DFT results

## WRhB [Cmcm]
r2SCAN meta-GGA results
W 5d orbital occupancy per atom: 4.8
mean energy of the filled tungsten 5d states measured from the Fermi level: -3.82 eV
Rh 4d orbital occupancy per atom: 8.2
mean energy of the filled rhodium 4d states measured from the Fermi level: -3.14 eV
B 2p orbital occupancy per atom: 2.6
mean energy of the filled boron 2p states measured from the Fermi level: -5.91 eV

## CaCuHg2F8 [P-1]
r2SCAN meta-GGA results
size of the spin moment per copper atom with spin-orbit interaction included: 0.76 Bohr magnetons
net spin magnetic moment including spin–orbit interaction: 1.00 μB per formula unit